Calculated properties

We ran LDA on Ba3Sc2WO9 [P-3m1] (remark: doubtful: it includes the strain energy of another functional's geometry) and found that its formation energy from the elements is -3.46 eV atom⁻¹.

When Pt6AuAs [Fm-3m] is calculated with SCAN+rVV10, the formation energy from the elements is 0.02 eV atom⁻¹.

We ran PBEsol on ZnSc2Au [Fm-3m] and found that its formation energy from the elements is -0.61 eV atom⁻¹.

When ordered In0.5Al0.5Ge [P4/mmm] is calculated with HSE06 (remark: doubtful: it relaxed to a cell whose proportions differ from the given one's by over 8%), the formation energy from the elements is 0.23 eV atom⁻¹.